Calculated properties

Calculations on the recoil ejection of Si from the surface of adsorbate-free buckled-dimer Si(100)-p(2×2) surface (kick 50° from the outward normal at a random open azimuth to the Si atom, which has 3 Si-Si bonds to the surface and is outermost, 1.18 nm² cell at 0 K, one trajectory after a recoil of 14.27 eV) with r2SCAN molecular dynamics yield a normal kinetic energy of the Si atom at 8.31 fs of 5.49 eV, a normal kinetic energy of the Si atom at 17.1 fs of 4.59 eV, a normal kinetic energy of the Si atom at 26.47 fs of 3.47 eV, a normal kinetic energy of the Si atom at 37.39 fs of 2.44 eV, a normal kinetic energy of the Si atom at 50.84 fs of 1.57 eV and a normal kinetic energy of the Si atom at 69.37 fs of 0.70 eV.